r2SCAN meta-GGA predicts that a (110)-oriented LiGaSi surface (F4̄3m) has a surface energy per unit area of 1.06 J m-2.
derived from r2SCAN and from the RPA on the volume (on r2SCAN's orbitals) gives Cu3SbSe4 (I-42m) a relative contraction on going to the RPA of 0.9 %.
r2SCAN+rVV10 predicts that a (103)-oriented anti-Ruddlesden-Popper Ba₄Sb₂O surface has a surface energy per unit area of 0.65 J m-2.
HSE06 hybrid DFT gives NaAg₃O₂ (Ibam) a calculated Eg^dir of 1.78 eV.
r2SCAN meta-GGA gives the (11-21) surface of Y10NiAl3 (P63/mmc) a surface energy per unit area of 1.18 J m-2.
HSE06 hybrid DFT gives K₂Ca₃Si₃O₁₀ (P1̄) an enthalpy of formation of -2.91 eV atom⁻¹.
r2SCAN+rVV10 gives SbSeI (Pnma) a magnetic moment of 0.00 μ_B/atom.
r2SCAN meta-GGA predicts that AcNiGa₃ (I4mm) has an enthalpy of formation of -0.60 eV atom⁻¹.